First-principles data

PBE0-D3(BJ)//ωB97X-D3(BJ) predicts that the LaClBr⁺ + Cl + 2e⁻ channel in electron ionization of gaseous LaCl2Br (remark: not checked against measurements) has a thermochemical threshold at 0 K of 11.18 eV.
HSE06 (partly with r2SCAN force constants) + T-matrix predicts that Au on the In site (AuIn) in ZB InP (neutral, 2 unpaired electrons) (remark: not checked against measurements; leaves out scattering by the defect's spin or reorientation; from a small supercell, whose images affect the defect strongly) has a phonon-scattering resonance frequency f_res of 0.74 THz.